Q: What does hybrid DFT (HSE06) give for Ba2SbO2(AsO4) (No. 9)?
A: The heat of formation is -2.14 eV/atom.

Task: estimate the hybrid DFT (HSE06) result for GeAs2Te2Se2 (No. 166).
Answer: calculated minimum vertical gap between the valence and conduction bands 0.77 eV